First-principles data

## clean (10$\bar{1}$0) facet of GaN, ordered monolayer of the carboxylic acid C7HF5O2 (R-COOH → RCOO* + H*, R = pentafluorophenyl, H* on a surface anion), 2.43 molecules per square nanometre, with 2 in the computational cell
optB88-vdW on rev-vdW-DF2 geometries results
remark: this kind of calculation missed its lab check; such changes were mostly too negative
change in work function after coating, taken as the vacuum-level step with band bending neglected: -0.47 eV

## clean aluminum (111) surface, ordered monolayer of the alcohol C4H10O (R-OH → RO* + ½ H2, R = butyl), 4.84 molecules per square nanometre, with 1 in the computational cell
rev-vdW-DF2 results
remark: this kind of calculation missed its lab check; such changes were mostly too negative; a thicker slab binds a little more weakly
Φ$_{coated}$ − Φ$_{uncoated}$: -1.65 eV

## bare Pd(111), ordered monolayer of the carboxylic acid C9H18O2 (R-COOH → RCOO* + ½ H2, R = octyl), 4.36 molecules per nm², 2 per cell
rev-vdW-DF2 results
remark: this kind of calculation missed its lab check; r2SCAN+rVV10's magnetism here may be an artefact; such changes were mostly too negative
Φ$_{coated}$ − Φ$_{uncoated}$: -1.23 eV

## bare AlN(10-10), ordered monolayer of the phosphonic acid C6H7O3P (R-PO(OH)2 → RPO3H* + H*, R = phenyl, H* on a surface anion), 3.24 molecules per nm², 1 per cell
optB88-vdW on rev-vdW-DF2 geometries results
remark: this kind of calculation missed its lab check; such changes were mostly too negative; protons moved, so the layer isn't quite the equation's product
change in work function after coating, taken as the vacuum-level step with band bending neglected: 0.69 eV

## bare Ni(111), ordered monolayer of the alcohol C8H18O (R-OH → RO* + ½ H2, R = octyl), 5.5 molecules per nm², 2 per cell
rev-vdW-DF2 results
remark: this kind of calculation missed its lab check; such changes were mostly too negative
Φ$_{coated}$ − Φ$_{uncoated}$: -2.22 eV

## clean tungsten (110) surface, ordered monolayer of the alcohol C10H5F17O (R-OH → RO* + ½ H2, R = 1H,1H,2H,2H-perfluorodecyl), 2.83 molecules per square nanometre, with 1 in the computational cell
r2SCAN+rVV10 on rev-vdW-DF2 geometries results
remark: this kind of calculation missed its lab check; such changes were mostly too negative
Φ$_{coated}$ − Φ$_{uncoated}$: -0.85 eV

## bare WC(0001), ending in W, ordered monolayer of the carboxylic acid C9H18O2 (R-COOH → RCOO* + ½ H2, R = octyl), 5.47 molecules per nm², 2 per cell
rev-vdW-DF2 results
remark: this kind of calculation missed its lab check; such changes were mostly too negative
Φ$_{coated}$ − Φ$_{uncoated}$: -2.04 eV

## clean cobalt (0001) surface, ordered monolayer of the carboxylic acid C7HF5O2 (R-COOH → RCOO* + ½ H2, R = pentafluorophenyl), 3.81 molecules per square nanometre, with 2 in the computational cell
optB88-vdW on rev-vdW-DF2 geometries results
remark: this kind of calculation missed its lab check; such changes were mostly too negative; noisy by about 0.05 eV
Φ$_{coated}$ − Φ$_{uncoated}$: 0.20 eV